First-principles data

r²SCAN run on (101)-oriented In2CdLi surface (P4/mmm) finished: surface energy = 0.54 J m⁻²
r²SCAN run on (001)-oriented Al10Ga2NiMgSc surface (P4mm), no spin finished: surface energy = 0.69 J m⁻²
r²SCAN run on Ta9Ir8AuGa2Si7 (I-4m2), (109) surface (remark: may be polar) finished: surface energy = 2.28 J m⁻²
r²SCAN run on (110)-oriented AlTaSi surface (Fdd2) finished: surface energy = 2.08 J m⁻²
r2SCAN+rVV10 run on K2PdP2 (Cmcm), (010) surface finished: surface energy = 0.39 J m⁻²
r²SCAN run on LiAg6Au (P4/mmm), (100) surface finished: surface energy = 0.98 J m⁻²
r2SCAN+rVV10 run on CsAsTe (P-421c), (201) surface finished: surface energy = 0.26 J m⁻²
r2SCAN+rVV10 run on (01-18)-oriented GaZnAsS surface (R3m) finished: surface energy = 0.75 J m⁻²